According to r²SCAN on r²SCAN+rVV10 geometries, the adsorbed product of the step O-MoCl4* + H2S → O-MoCl3(SH)* + HCl (earlier: MoCl5 binds at O-H and loses Cl as HCl) on OH-terminated α-cristobalite SiO₂(101) bearing 4.9 single Si–OH groups per square nanometer (at a coverage of 0.61/nm²) (remark: the product may have lower forms) has a change in vacuum level on adsorption (after minus before) of -0.02 eV.
According to r²SCAN on r²SCAN+rVV10 geometries, reacted SnF4 (split into F3HOSn (with OH from the slab, on O) and F (on Al)) on hydroxylated α-Al₂O₃(0001) surface with 15.3 bridging OH groups per nm² (at a coverage of 0.73/nm²) (remark: other products may be lower) has a change in vacuum level on adsorption (after minus before) of 1.11 eV.